First-principles data

The (100) surface of SnGe4C (I-4m2) (5.7 Å film, hydrogen-capped) was studied in HISS, where its computed Eg equals 0.67 eV. A Sr_Ba center (site 2 of 2) in Zr2ScBa3O9 (P-3m1, no. 164) (1 out of 6) was studied in DFT (PBEsol), where its electronic density of states near the Fermi level (within about 0.4 eV) equals 0.662 states/eV per atom.